First-principles data

With harmonic transition-state theory on rev-vdW-DF2, we obtain for the dissociation of adsorbed CCHC to adsorbed CHC and C on the Rh(111) surface with atomic oxygen preadsorbed at a coverage of 13.9 nm⁻² (lateral cell area: 1.01 nm²) (remark: this method missed its lab check on clean surfaces' barriers; the surface itself rearranges; the layer rearranges into a higher form than its reference, and a lower one may exist; an adsorbed state may be short-lived; the saddle has no imaginary mode on a rigid slab; the barrier may be too low, as DFT didn't follow the whole path) a log₁₀ of the forward rate constant k_f (s⁻¹) at 200 °C of -9.8, a log₁₀ of the forward rate constant k_f (s⁻¹) at 300 °C of -5.7 and a log₁₀ of the forward rate constant k_f (s⁻¹) at 400 °C of -2.8.

With harmonic transition-state theory on RPBE//rev-vdW-DF2, we obtain for the bond scission of adsorbed CH₂CC that gives CHCC* and H* on ruthenium (0001) a log₁₀ of the forward rate constant k_f (s⁻¹) at 200 °C of 5.5, a log₁₀ of the forward rate constant k_f (s⁻¹) at 300 °C of 6.8, a log₁₀ of the forward rate constant k_f (s⁻¹) at 400 °C of 7.8 and a lg(k_rev/s⁻¹) at 300 °C, site-normalised, unit coverages of 7.0.

Calculations on the reaction SiCl* + H* → HCl* + Si* on Si-terminated TiSi(210) (axes b < c < a) with harmonic transition-state theory on RPBE//rev-vdW-DF2 (remark: only an estimate, as no saddle converged) yield a log10(k_f/s⁻¹) at 200 °C, per site at unit coverages of -2.9, a log10(k_f/s⁻¹) at 300 °C, per site at unit coverages of -0.1, a log10(k_f/s⁻¹) at 400 °C, per site at unit coverages of 1.8 and a lg(k_rev/s⁻¹) at 300 °C, site-normalised, unit coverages of 5.7.

With harmonic transition-state theory on r2SCAN+rVV10//rev-vdW-DF2, we obtain for the reaction CHC* + O* → C2* + OH* on Mo(321) (remark: the same calculation in rev-vdW-DF2 missed its lab check on barriers) a log10(k_f/s⁻¹) at 200 °C, per site at unit coverages of -3.3, a log10(k_f/s⁻¹) at 300 °C, per site at unit coverages of -0.4, a log10(k_f/s⁻¹) at 400 °C, per site at unit coverages of 1.6 and a lg(k_rev/s⁻¹) at 300 °C, site-normalised, unit coverages of 3.9.

Calculations on the reaction Ta((CH3)3CNH)(NH)* → Ta((CH3)3CN)(NH)* + H* on N-terminated ε-TaN(10-11) with harmonic transition-state theory on r2SCAN+rVV10//rev-vdW-DF2 (remark: the same calculation in rev-vdW-DF2 missed its lab check on barriers) yield a log₁₀ of the forward rate constant k_f (s⁻¹) at 200 °C of 5.7, a log₁₀ of the forward rate constant k_f (s⁻¹) at 300 °C of 6.9, a log₁₀ of the forward rate constant k_f (s⁻¹) at 400 °C of 7.8 and a lg(k_rev/s⁻¹) at 300 °C, site-normalised, unit coverages of -1.7.

Calculations on the reaction IrCp(CO)* → Ir(CO)* + (Cp)* on Ir(111) with harmonic transition-state theory on r2SCAN+rVV10//rev-vdW-DF2 (remark: the same calculation in rev-vdW-DF2 missed its lab check on barriers) yield a log₁₀ of the forward rate constant k_f (s⁻¹) at 200 °C of 7.1, a log₁₀ of the forward rate constant k_f (s⁻¹) at 300 °C of 7.9, a log₁₀ of the forward rate constant k_f (s⁻¹) at 400 °C of 8.4 and a lg(k_rev/s⁻¹) at 300 °C, site-normalised, unit coverages of 9.0.

Calculations on the transfer of the cyclopentadienyl ring from adsorbed CpAl(CH₃CH(CH₂)CH₃)2 to the Al/Ni-terminated NiAl(110) surface to leave adsorbed Al(CH₃CH(CH₂)CH₃)2 with harmonic transition-state theory on RPBE//rev-vdW-DF2 (remark: no saddle, as the path falls straight to the products; the reactant is unbound in this method, so this means little) yield a log₁₀ of the forward rate constant k_f (s⁻¹) at 200 °C of 12.9, a log₁₀ of the forward rate constant k_f (s⁻¹) at 300 °C of 12.7 and a log₁₀ of the forward rate constant k_f (s⁻¹) at 400 °C of 12.6.

Calculations on the SiH₃N(CH₃)₂* → SiH₂N(CH₃)₂* + H* step on ruthenium/silicon-terminated CsCl-type RuSi(110) with harmonic transition-state theory on r2SCAN+rVV10//rev-vdW-DF2 (remark: the same calculation in rev-vdW-DF2 missed its lab check on barriers; the saddle has no imaginary mode on a rigid slab; it probably has a faster way to split) yield a log₁₀ of the forward rate constant k_f (s⁻¹) at 200 °C of 11.6, a log₁₀ of the forward rate constant k_f (s⁻¹) at 300 °C of 11.9, a log₁₀ of the forward rate constant k_f (s⁻¹) at 400 °C of 12.1, a lg(k_rev/s⁻¹) at 300 °C, site-normalised, unit coverages of 11.1 and a log10 of the reactive sticking coefficient at 300 °C of 0.0.

With harmonic transition-state theory on rev-vdW-DF2, we obtain for the reaction Al(CH3)Cl* → AlCl* + CH3* on Ni(111) (remark: this method missed its lab check on barriers) a log₁₀ of the forward rate constant k_f (s⁻¹) at 200 °C of 8.4, a log₁₀ of the forward rate constant k_f (s⁻¹) at 300 °C of 9.0, a log₁₀ of the forward rate constant k_f (s⁻¹) at 400 °C of 9.4 and a lg(k_rev/s⁻¹) at 300 °C, site-normalised, unit coverages of 8.2.

With harmonic transition-state theory on optB88-vdW//rev-vdW-DF2, we obtain for the bond scission of adsorbed Co(CH₂CHCH₂)(CO) that gives Co(CO)* and CH₂CHCH₂* on the Si-terminated (111) surface of CoSi₂ (remark: the same calculation in rev-vdW-DF2 missed its lab check on barriers) a log₁₀ of the forward rate constant k_f (s⁻¹) at 200 °C of 8.8, a log₁₀ of the forward rate constant k_f (s⁻¹) at 300 °C of 9.7, a log₁₀ of the forward rate constant k_f (s⁻¹) at 400 °C of 10.4 and a lg(k_rev/s⁻¹) at 300 °C, site-normalised, unit coverages of 6.7.

With harmonic transition-state theory on rev-vdW-DF2, we obtain for the reaction H2O* + O* → 2 OH* on Si-terminated C54-TiSi2(111) (remark: this method missed its lab check on barriers) a log10(k_f/s⁻¹) at 200 °C, per site at unit coverages of 12.1, a log10(k_f/s⁻¹) at 300 °C, per site at unit coverages of 12.0, a log10(k_f/s⁻¹) at 400 °C, per site at unit coverages of 11.9 and a lg(k_rev/s⁻¹) at 300 °C, site-normalised, unit coverages of 10.6.

Calculations on the reaction Al(C2H5)2* + TiCpCl3* → Al(C2H5)2Cl* + TiCpCl2* on Al-terminated Al3Ti(110) with harmonic transition-state theory on r2SCAN+rVV10//rev-vdW-DF2 (remark: the same calculation in rev-vdW-DF2 missed its lab check on barriers; may include the slab's own magnetism; a lower minimum lies just before the saddle) yield a log10(k_f/s⁻¹) at 200 °C, per site at unit coverages of 11.1, a log10(k_f/s⁻¹) at 300 °C, per site at unit coverages of 11.0 and a log10(k_f/s⁻¹) at 400 °C, per site at unit coverages of 11.0.

Calculations on the reaction AlH(CH3)2Br* → AlH(CH3)Br* + CH3* on Al-terminated γ-TiAl(110) with harmonic transition-state theory on RPBE//rev-vdW-DF2 (remark: a bond is so stretched that an adsorbate may be little more than its pieces; further bonds break past the saddle) yield a log₁₀ of the forward rate constant k_f (s⁻¹) at 200 °C of 9.4, a log₁₀ of the forward rate constant k_f (s⁻¹) at 300 °C of 10.0 and a log₁₀ of the forward rate constant k_f (s⁻¹) at 400 °C of 10.5.

Calculations on SiClF₂* dissociation to SiClF* + F* on Ni-terminated δ-Ni₂Si(100) (cell axes ordered b < a < c) with harmonic transition-state theory on optB88-vdW//rev-vdW-DF2 (remark: the same calculation in rev-vdW-DF2 missed its lab check on barriers) yield a log₁₀ of the forward rate constant k_f (s⁻¹) at 200 °C of 1.8, a log₁₀ of the forward rate constant k_f (s⁻¹) at 300 °C of 3.7, a log₁₀ of the forward rate constant k_f (s⁻¹) at 400 °C of 5.1 and a lg(k_rev/s⁻¹) at 300 °C, site-normalised, unit coverages of 10.5.